| crystal | symmetry | case | functional | remark | result |
|---|---|---|---|---|---|
| gaseous LuCl2 | - | name: lutetium dichloride | ωB97X-D3(BJ) | - | harmonic frequency ω_1 (of 3 modes, lowest first) 55 cm⁻¹; harmonic frequency ω_2 (of 3 modes, lowest first) 346 cm⁻¹; harmonic frequency ω_3 (of 3 modes, lowest first) 357 cm⁻¹ |
| gaseous RuO2 | - | name: ruthenium dioxide | ωB97X-D3(BJ) | - | harmonic frequency ω_1 (of 3 modes, lowest first) 219 cm⁻¹; harmonic frequency ω_2 (of 3 modes, lowest first) 1005 cm⁻¹; harmonic frequency ω_3 (of 3 modes, lowest first) 1078 cm⁻¹ |
| H-covered Si(001)-2×1 | - | band of the antisymmetric B-H stretch of BH2 bonded to two Ge (one mode per cell) at the reacting site after the step BH3(g) + H* → BH2* + H2(g) (at a surface Ge atom next to Ge), 2.4 nm² cell | GGA-PBEsol | the product may have lower forms | harmonic vibrational wavenumber ν̃ 2537 cm⁻¹ |
| α-cristobalite SiO$_{2}$(101) surface with 4.9 single silanol groups per nm² | - | gain peak (mostly the O-H stretch of weakly hydrogen-bonded OH bonded to Si) in the infrared difference spectrum (after less before, reacting groups only, field normal to the surface, 20 cm-1 line width) of the step O-H* + Hf(OMe)4 → O-Hf(OMe)3* + MeOH, 1.6 nm² supercell | r2SCAN+rVV10 | such values missed their lab check in r2SCAN+rVV10; the product may have lower forms | harmonic vibrational wavenumber ν̃ 3741 cm⁻¹ |
| wurtzite AlN | P63mc | B on Al's site next to O on N's site, charge +1, Cs symmetry, local vibrational mode: the highest of 2 | RPBE at r2SCAN's lattice | - | ω$_{harm}$ 968 cm⁻¹ |
| gaseous TaO2H | - | name: hydridodioxotantalum | ωB97X-D3(BJ) | - | harmonic frequency ω_1 (of 6 modes, lowest first) 333 cm⁻¹; harmonic frequency ω_2 (of 6 modes, lowest first) 463 cm⁻¹; harmonic frequency ω_3 (of 6 modes, lowest first) 653 cm⁻¹; harmonic frequency ω_4 (of 6 modes, lowest first) 973 cm⁻¹; harmonic frequency ω_5 (of 6 modes, lowest first) 1039 cm⁻¹; harmonic frequency ω_6 (of 6 modes, lowest first) 1880 cm⁻¹ |
| ordered Hf$_{0.5}$Zr$_{0.5}$O$_{2}$ | Pc | complex formed by hydrogen at an interstitial site and a tantalum dopant on a hafnium site (H$_{\mathrm{i}}$–Ta$_{\mathrm{Hf}}$), polar orthorhombic phase, Hf and Zr in alternate (001) planes, charge -2, C1 symmetry, local vibrational mode: the highest of 3 | RPBE at r2SCAN's lattice | - | ω$_{harm}$ 1842 cm⁻¹ |
| hydroxylated monoclinic HfO2(-111), with 2.3 terminal OH and 2.3 bridging OH per nm² | - | band of the antisymmetric C-H stretch of CH2 bonded to C and S (mixed with the antisymmetric C-H stretch of CH3 bonded to C; one mode per cell) at the reacting site after the step OH* + EtSH → SEt* + H2O, 1.3 nm² cell | r2SCAN+rVV10 | such values missed their lab check in r2SCAN+rVV10; the product may have lower forms | harmonic vibrational wavenumber ν̃ 3108 cm⁻¹; Morse estimate of the anharmonic vibrational wave number 2979 cm⁻¹; vibrational wavenumber in the harmonic approximation with hydrogen exchanged for deuterium 2303 cm⁻¹ |